Q: What does PET-OMAD-S (machine-learned potential) give for TiIrAu (C2/m)?
A: The bulk modulus is 189 GPa.

Task: estimate the MEAM (force field) result for Mn$_{2}$Fe$_{2}$Co (Fmmm).
Answer: bulk modulus 166 GPa

Task: estimate the r2SCAN result for BaCa$_{2}$Zn$_{11}$ (Immm).
Answer: bulk modulus 58 GPa

Q: What does PET-OMat-S (machine-learned potential) give for YTi$_{2}$Ga$_{2}$ (I4/mmm)?
A: The bulk modulus is 80 GPa.

Task: estimate the HSE12s result for La$_{2}$Ir$_{4}$InGa$_{3}$ (P$\bar{4}$m2).
Answer: bulk modulus 141 GPa

Q: What does PBEsol give for ScPdIn2 (C2/m) (remark: doubtful: it relaxed to a cell whose proportions differ from the given one's by over 8%)?
A: The bulk modulus is 85 GPa.

Task: estimate the PET-OMat-S (machine-learned potential) result for Nb$_{4}$Mn$_{4}$Ni$_{4}$Al$_{3}$Ga (P$\bar{4}$3m).
Answer: bulk modulus 184 GPa

Task: estimate the PBEsol result for Cu$_{2}$Al$_{2}$STe$_{3}$ (C2).
Answer: bulk modulus 64 GPa

Q: What does PBEsol give for La2Ag3CuAl4 (P-4m2)?
A: The bulk modulus is 87 GPa.

Task: estimate the Stillinger-Weber (force field) result for CdHgSe2 (Cm).
Answer: bulk modulus 53 GPa

Task: estimate the PBEsol result for CsPbBr$_{3}$ (cesium lead bromide) (Cmcm).
Answer: bulk modulus 17 GPa
Experiment gives CsPbBr3 (Pnma) a bulk modulus of 15.5 GPa.

Q: What does PET-MAD-S 1.6 (machine-learned potential) give for InGa$_{4}$As$_{2}$Sb$_{3}$ (R3m)?
A: The bulk modulus is 53 GPa.

Task: estimate the r2SCAN result for CdHgMg4S4Se2 (Pm).
Answer: bulk modulus 56 GPa

Task: estimate the PBEsol result for BaAg$_{2}$AlSe$_{4}$ (I222).
Answer: bulk modulus 48 GPa

Task: estimate the PBEsol result for Zn$_{3}$GeTe$_{2}$F$_{6}$ (C2).
Answer: bulk modulus 41 GPa

Q: What does PET-OMat-S (machine-learned potential) give for AgAl$_{3}$AsPTe$_{2}$ (I2$_{1}$2$_{1}$2$_{1}$)?
A: The bulk modulus is 55 GPa.

Task: estimate the PBEsol result for ScZr5Ru4 (P4/mmm).
Answer: bulk modulus 145 GPa

Task: estimate the HSE06 result for TiIr$_{2}$In (I4/mmm).
Answer: bulk modulus 237 GPa

Q: What does PET-OMAD-S (machine-learned potential) give for In4Ga4P7As (Cm)?
A: The bulk modulus is 68 GPa.

Q: What does HISS give for HfVSn$_{2}$O$_{8}$ (Immm)?
A: The bulk modulus is 246 GPa.

Task: estimate the PBEsol result for Cu$_{2}$ZnSiSSe$_{3}$ (Cm).
Answer: bulk modulus 78 GPa

Task: estimate the PBEsol result for Mg$_{4}$Pt$_{2}$GaGe (P$\bar{6}$m2).
Answer: bulk modulus 97 GPa

Task: estimate the r2SCAN result for AgBS$_{2}$ (R3c).
Answer: bulk modulus 33 GPa

Task: estimate the PBEsol result for KAgF$_{6}$ (R$\bar{3}$m).
Answer: bulk modulus 17 GPa